First-principles data

formula  system  functional  remark  fraction of the conduction band edge state on tantalum [%]  conduction band edge spin splitting (minority minus majority) [eV]
Ta-doped rutile GeO2 (P42/mnm) with 4.17% of the Ge sites substituted (1.5×10²¹ cm⁻³)  periodic charge-neutral doping, pristine r2SCAN lattice constants, SOC not included  TASK on r²SCAN geometries  not checked against measurements  2.7  0.009